First-principles data

Within PBE+D3, Hg3Bi2S2Cl8 (C2/m) (remark: doubtful) is found to have a hole effective mass mh* harmonically averaged over directions of 3.895 m₀.

Within DFT-PBEsol, Mg2H2GeO5 (Imm2) ([010]–[001] shear strain: +1.5%) (remark: doubtful) is found to have a hole effective mass mh* harmonically averaged over directions of 5.865 m₀.

Within DFT-PBEsol, Sb3N5 (Cmcm) (+1.2% uniaxial strain along [001]) (remark: doubtful: the gap is so narrow that the bands may be inverted) is found to have a hole effective mass mh* harmonically averaged over directions of 1.110 m₀.

Within GFN1-xTB (tight binding), W4S3Se5 (P3m1) (+1.5% uniaxial strain parallel to [0001]) (remark: doubtful) is found to have a hole effective mass mh* harmonically averaged over directions of 0.814 m₀.